C$_{21}$H$_{40}$N$_8$O$_{11}$ [P1] by r2SCAN+rVV10 => hole effective mass along a 26 m0